{"formula": "adsorbed SiHCl₃ on Ru(0001)", "xc": "r²SCAN+rVV10//rev-vdW-DF2", "remark": "the same calculation in rev-vdW-DF2 missed its lab check; some starts fell apart, so it may be short-lived", "ΔE_ads (negative for stable adsorption) [eV]": -0.82, "E_f [HCl(g)/SiH₄(g)/H₂(g) reference] [eV]": -3.36}
{"formula": "NO on a Si(100)-(2×1) slab whose dimer atoms each carry one Cl", "case": "molecularly adsorbed at 0.85 per nm²", "xc": "RPBE-D3//r²SCAN+rVV10", "remark": "not checked against measurements; the gap nearly closes, so it's sensitive to the cell and method; at best metastable, as a reacted form is lower in r2SCAN+rVV10", "binding energy to the surface (negative if bound) [eV]": -0.10}
{"formula": "pyridine adsorbed on bare α-Al2O3(0001)", "case": "molecularly adsorbed at 0.73 per nm²", "xc": "RPA+rSE@PBEsol//r²SCAN+rVV10", "binding energy to the surface (negative if bound) [eV]": -2.00}
{"formula": "C2H6 adsorbed on amorphous SiO2 with 4.1 OH per nm²", "case": "coverage 0.69 per nm², intact", "xc": "RPBE-D3//r²SCAN+rVV10", "remark": "the same calculation in r2SCAN+rVV10 missed its lab check; one small patch, and a learned potential made the glass; the surface is metastable, as it has a lower form", "binding energy to the surface (negative if bound) [eV]": -0.39}
{"formula": "atomic F adsorbed on Si-terminated MnP-type RhSi(011) (axes b < a < c)", "xc": "rev-vdW-DF2", "remark": "this method missed its lab check", "ΔE_ads (negative for stable adsorption) [eV]": -5.49, "formation energy w.r.t. HF(g) + H₂(g) [eV]": -1.60}
{"formula": "NbCl₅ on an otherwise clean Ir(111) surface", "case": "molecularly adsorbed at 0.98 per nm²", "xc": "rev-vdW-DF2", "remark": "the same calculation in r2SCAN+rVV10 missed its lab check", "binding energy to the surface (negative if bound) [eV]": -2.73}
{"formula": "SiH3I adsorbed on Si/Ti-terminated C54-TiSi2(131) (axes a < b < c)", "xc": "rev-vdW-DF2", "remark": "this method missed its lab check; some starts fell apart, so it may be short-lived", "ΔE_ads (negative for stable adsorption) [eV]": -1.76, "E_f [SiH₄(g)/HI(g)/H₂(g) reference] [eV]": -2.41}
{"formula": "SiH2F2 adsorbed on Si-terminated Mo3Si(110)", "xc": "optB88-vdW//rev-vdW-DF2", "remark": "the same calculation in rev-vdW-DF2 missed its lab check", "ΔE_ads (negative for stable adsorption) [eV]": -1.34, "E_f [HF(g)/SiH₄(g)/H₂(g) reference] [eV]": -3.92}
{"formula": "pyridine adsorbed on fluorinated bixbyite Y2O3(111), with 3.1 bridging F per nm²", "case": "molecularly adsorbed at 0.52 per nm²", "xc": "rev-vdW-DF2//r²SCAN+rVV10", "remark": "not checked against measurements", "binding energy to the surface (negative if bound) [eV]": -1.19}
{"formula": "C2H4 adsorbed on bare Ta(110)", "case": "coverage 0.81 per nm², intact", "xc": "r²SCAN+rVV10", "remark": "this method missed its lab check; at best metastable, as a reacted form is lower in r2SCAN+rVV10", "binding energy to the surface (negative if bound) [eV]": -2.50}
{"formula": "HF over fluorinated c-In₂O₃(111) (bixbyite, 3.4 F_br per nm²)", "case": "molecularly adsorbed at 0.56 per nm²", "xc": "RPBE-D3//r²SCAN+rVV10", "remark": "not checked against measurements; partly dissociated, with a bond stretched by over 18%; at best metastable, as a reacted form is lower in r2SCAN+rVV10; a bond of the surface opens", "binding energy to the surface (negative if bound) [eV]": -0.73}
{"formula": "CO adsorbed on amorphous Si3N4 with 4.3 NH2 and 4.3 NH per nm²", "case": "coverage 0.86 per nm², intact", "xc": "RPBE-D3//r²SCAN+rVV10", "remark": "not checked against measurements; one small patch, and a learned potential made the glass; the surface is metastable, as it has a lower form; at best metastable, as a reacted form is lower in r2SCAN+rVV10", "binding energy to the surface (negative if bound) [eV]": -0.25}
{"formula": "freestanding MoS₂ monolayer with adsorbed SiH₄", "case": "molecularly adsorbed at 0.72 per nm²", "xc": "ωB97M-V//r²SCAN+rVV10", "remark": "not checked against measurements", "binding energy to the surface (negative if bound) [eV]": -0.23}
{"formula": "C2H6 adsorbed on Rh(111)", "xc": "rev-vdW-DF2", "remark": "this method missed its lab check", "ΔE_ads (negative for stable adsorption) [eV]": -0.29, "formation energy w.r.t. CH₄(g) + H₂(g) [eV]": 0.42}
{"formula": "Sn(NMe2)4 adsorbed on bare Ge(100), with buckled dimers (p(2×2))", "case": "coverage 0.78 per nm², intact", "xc": "r²SCAN+rVV10", "remark": "this method missed its lab check; at best metastable, as a reacted form is lower in r2SCAN+rVV10", "binding energy to the surface (negative if bound) [eV]": -2.59}
{"formula": "Zr(NMe2)4 adsorbed on bare rutile SnO2(110)", "case": "molecularly adsorbed at 0.78 per nm²", "xc": "RPBE-D3//r²SCAN+rVV10", "remark": "not checked against measurements; its spin isn't that in which it was relaxed; the gap nearly closes, so it's sensitive to the cell and method; depends on the slab's thickness", "binding energy to the surface (negative if bound) [eV]": -3.38}